* W3Mo4 (space group I4/mmm): DFT-r2SCAN net magnetic moment μ 0.00 μB/atom
* LuOF (space group P21/c): DFT-r2SCAN net magnetic moment μ 0.00 μB/atom
* 2H-WTe2 (space group P63/mmc): vdW-DF-cx net magnetic moment μ 0.00 μB/atom
* CrCo2 intermetallic (space group #63): DFT-r2SCAN net magnetic moment μ 0.00 μB/atom
* Ta2W2O11 (space group R-3m): r2SCAN+D4 net magnetic moment μ 0.00 μB/atom
* barium tin arsenide Ba4SnAs4 (space group #137): r2SCAN+rVV10 net magnetic moment μ 0.00 μB/atom
* Ruddlesden-Popper Ca3Ti2O7: r2SCANh net magnetic moment μ 0.00 μB/atom
* Fe13Co3 (space group P4/mmm): DFT-r2SCAN net magnetic moment μ 2.48 μB/atom
* LiPd2Ag3 (space group P4/mmm): r2SCAN+rVV10 net magnetic moment μ 0.00 μB/atom
* LiInSiO4 olivine: DFT-r2SCAN net magnetic moment μ 0.00 μB/atom
* antifluorite Rh2As: DFT-PBEsol net magnetic moment μ 0.00 μB/atom
* lead gallium oxide PbGa2O4 (space group #40): DFT-r2SCAN net magnetic moment μ 0.00 μB/atom
* V4Ru5Zn intermetallic (space group #123): DFT-r2SCAN (remark: the magnetic order is undecided) net magnetic moment μ 0.15 μB/atom
* iron triantimonide skutterudite: DFT-r2SCAN net magnetic moment μ 0.00 μB/atom
* scandium nickel arsenide Sc3Ni4As4 (space group #71): DFT-r2SCAN net magnetic moment μ 0.00 μB/atom
* half-Heusler ScNiSb (space group F-43m): DFT-r2SCAN net magnetic moment μ 0.00 μB/atom
* H1 Na1 O8 P2 Ti1 (space group #7): r2SCAN+U net magnetic moment μ 0.00 μB/atom
* CdFeO4 (space group P2/c): DFT-r2SCAN net magnetic moment μ 0.00 μB/atom
* Er4Ni3Ga (space group Pmm2): DFT-r2SCAN (remark: 4f moments left out) net magnetic moment μ 0.00 μB/atom
* actinium phosphide Ac6P5 (space group #12): DFT-r2SCAN (remark: the magnetic order is undecided) net magnetic moment μ 0.08 μB/atom
* S2 Sc3 Se1 (space group #164): DFT-r2SCAN net magnetic moment μ 0.00 μB/atom
* manganese iron tungsten oxide Mn2FeWO6 (space group #1): r2SCAN+U net magnetic moment μ 0.00 μB/atom
* scandium vanadium oxide ScVO3 (space group #73): DFT-r2SCAN (remark: the magnetic order is undecided) net magnetic moment μ 0.40 μB/atom
* praseodymium molybdenum nitride Pr3Mo2N6 (space group #139): DFT-r2SCAN (remark: 4f moments left out) net magnetic moment μ 0.00 μB/atom
* H-lanthanum orthoborate: DFT-HSE06 net magnetic moment μ 0.00 μB/atom
* β-manganese(II) pyrovanadate (space group #12): r2SCAN+U net magnetic moment μ 0.91 μB/atom
* tantalum tungsten sulfide TaWS4 (space group #187): rev-vdW-DF2 net magnetic moment μ 0.00 μB/atom
* HfSnO4 (space group P2/c): r2SCAN+rVV10 net magnetic moment μ 0.00 μB/atom
* chalcopyrite cadmium tin diarsenide (space group #122): DFT-r2SCAN net magnetic moment μ 0.00 μB/atom
* Sc2V3O8 (space group C2): DFT-r2SCAN net magnetic moment μ 0.00 μB/atom
* Al2 C1 N1 O1 Sc1 (space group #166): DFT-HSE06 net magnetic moment μ 0.00 μB/atom
* Al2 Ba1 O7 Sb2 (space group #155): r2SCAN+rVV10 net magnetic moment μ 0.00 μB/atom